Simulation summary

At the PBE level, Y4PO4Cl in C2/m, no. 12 shows a conduction-band effective mass of 0.46 m_e.

According to GLLB-SC, Sn2HfS6 in P-3m1, no. 164 (biaxially strained by -3% in the (0001) plane) has a conduction-band effective mass of 0.52 m_e.

At the PBE level, Y2ScInN4 in R-3m, no. 166 shows a conduction-band effective mass of 0.41 m_e.

At the PBE level, K3P in P63/mmc, no. 194 (shear strain of +1.8% between the [1-100] and [0001] directions) (remark: doubtful: the gap is so narrow that the bands may be inverted) shows a conduction-band effective mass of 0.11 m_e.